Task: estimate the r2SCAN+rVV10 result for MoO2Cl2 adsorbed on a full inhibitor layer of iodoethane (bound by EtI → C2H5* + I*; 2.6 per nm²), less one molecule per cell, on bare Mo(110) surface (1.54 nm² cell).
Answer: closest O···Mo contact, O of the molecule to Mo of the surface 2.03 Å, closest Mo···Mo contact between the adsorbed molecule and the surface 2.57 Å, z-position of the precursor Mo relative to the top heavy atom of the undisturbed layer -0.3 Å and q_Bader of the adsorbed molecule -1.59 e